Calculations on ZrPt$_2$Cu [I4/mmm] with HSE06 yield a N(E) within ~0.2 eV of E$_F$ of 0.329 states/eV per atom and a mean Fermi velocity ⟨v$_F$⟩ of 6.508 10⁵ m/s.

Calculations on GaAl$_2$Ge [R3m] with PET-OMat-S (machine-learned potential) (remark: without LO-TO splitting) yield a top zone-centre optical mode of 253 cm-1.

Calculations on spinel Mg$_2$GeO$_4$ with r2SCAN yield an a-axis length of 8.248 Å, a crystallographic density D$_x$ of 4.386 g/cc, a mean nearest-neighbour (NN) spacing of 1.863 Å, a d$_{min}$(Ge–first shell) of 1.782 Å and a distance from Ge to its farthest first-shell neighbor of 1.782 Å. Experimentally, it has a = 8.255 Å (spinel) and a density of 4.389 g/cm³ (spinel, single crystal, 298 K).

Calculations on TiRhCu2 [P4/mmm] with PBEsol yield an atomic volume of 12.8 Å³ per atom.

With N12, we obtain for In$_6$Se$_3$S [Pm] a ΔE$_f$ of -0.25 eV per atom.

With r2SCAN, we obtain for In$_6$AlN$_6$Sb [R3m] an atomic volume of 17.1 Å³ per atom.

With BEEF-vdW, we obtain for In3Al2AsSb4 [R3m] (at 4.5 GPa) a lowest optical phonon frequency at Γ (imaginary shown as negative) of 20.53 cm-1.

Calculations on MnCoPtAl [F-43m] with MS0 yield a theoretical band gap of 0.00 eV.

Calculations on NbWAu8 [Cmmm] with vdW-DF-cx yield a N(E) within ~0.2 eV of E$_F$ of 0.463 states/eV per atom.

Calculations on MgTaCu$_4$ [F$\bar{4}$3m] with SevenNet-l3i5 (machine-learned potential) (remark: without LO-TO splitting) yield a top zone-centre optical mode of 361 cm-1.

With PET-OMat-S (machine-learned potential), we obtain for CuInSn [P4/nmm] a bulk modulus of 57 GPa.

Calculations on Ag$_4$Pb$_2$S$_2$Te$_3$Se [P1] with PBEsol yield a N(E) within ~0.4 eV of E$_F$ of 0.590 states/eV per atom.